First-principles data

With HSE06, we obtain for rhombohedral SrIn2SnO6 (space group R-3) a volume of 15.5 Å³ per atom.
Calculations on a (110) film of MgTi2Mo (around 9 Å in thickness, indices relative to the ordered structure's axes, outermost Mg exchanged for Ag) with MGGAC yield a work function of 4.35 eV.
Calculations on monoclinic Si4PN3 (space group C2/m) with r2SCAN0 yield a median energy of the optical transitions of 7.266 eV.
Calculations on the (1 0 0) facet of tetragonal Mg2LaZn2 (space group I4/mmm) (slab thickness = 4.3 Å) with rMS-RPBEl yield a computed band gap of 0.00 eV.
Calculations on neutral interstitial Sr (Sr_i) in monoclinic Sr2CaPt8Pd (space group C2/m) (36-atom simulation cell, with respect to the elemental phases) with PBEsol yield a defect formation energy of 1.45 eV.
Calculations on triclinic ordered In0.5Al1.5BAs3 (space group P1) with r²SCAN yield a lattice constant a of 3.861 Å, a lattice constant b of 6.686 Å and a lattice constant c of 10.38 Å.
Calculations on monoclinic TlHfS2F (space group P21/m) with SevenNet-l3i5 (machine-learned potential) yield a shear modulus (Hill average) of 11.77 GPa, a Young's modulus (Hill average) of 31.01 GPa, a Poisson's ratio (Hill average) of 0.318, a longitudinal speed of sound in a polycrystal of 2.637 km/s, a transverse speed of sound in a polycrystal of 1.363 km/s and an elastic Debye temperature of 156.6 K.
Calculations on In replacing Al (InAl) (7-fold site) in monoclinic Sr3Au2Al7 (space group C2/m) (sublattice concentration 1/21) with SG4 yield a density of states within about 0.4 eV of the Fermi level of 0.424 states/eV per atom.
Calculations on the (0 1 0) facet of monoclinic ordered Mg0.5Zn0.5S0.75Te0.25 (space group Cm) (slab thickness = 10.0 Å) with HSE06 yield a computed band gap of 3.35 eV.
With r²SCAN, we obtain for Pd replacing Y (PdY) in triclinic Y2C3N6 (space group P-1) (sublattice concentration 1/6) a lattice constant a of 3.727 Å, a lattice constant b of 5.232 Å, a lattice constant c of 7.426 Å, a mean distance from the doped site to its 7 nearest neighbours of 2.348 Å and a change in volume per atom of -1.083 %.
Calculations on the (111) surface of Hf2Rh6C (space group Fm-3m) (9.2 Å film) with HSE12 yield a density of states within about 0.2 eV of the Fermi level of 0.542 states/eV per atom.
With r²SCAN, we obtain for the (0 1 0) facet of monoclinic Ca2ZrSnS6 (space group P21/c) (slab thickness = 14.0 Å) an electron affinity of 5.18 eV.
With HISS, we obtain for hexagonal ScTiNi (space group P-62m) a density of states within about 0.4 eV of the Fermi level of 0.452 states/eV per atom.
Calculations on the (11-20) facet of rhombohedral MgYPt4Al2 (space group R-3m) (slab thickness = 6.4 Å) with HSE06 yield a density of states within about 0.2 eV of the Fermi level of 0.458 states/eV per atom.
With HSE06, we obtain for Co3Si (space group P63/mmc) a density of states within about 0.4 eV of the Fermi level of 0.493 states/eV per atom.
Calculations on a neutral H vacancy defect (VH) (site 2 of 4) in triclinic H4MnPO5F (space group P-1) (24 atoms per supercell) with PBE0-1/3 yield a computed gap between filled and empty levels of 4.220 eV, a net spin moment of the cell of 9 μB and a largest spin moment on one atom of 4.646 μB.